formula	symmetry	functional	result
Al3Rh2NiZrHf2	Amm2	DFT (r2SCAN)	electric field gradient (EFG) Vzz at rhodium nuclei 17.0 ×10²¹ V/m²; EFG asymmetry parameter η at the Rh site 0.03
C6H16Cu2N2O12	P-1	hybrid DFT (HSE06)	theoretical lowest direct bandgap 4.43 eV
TiAlRbO4	Pna2_1	DFT (r2SCAN)	formation energy -3.1 eV per atom
BiNaSeS	R3m	hybrid DFT (HSE06)	theoretical Eg 1.9 eV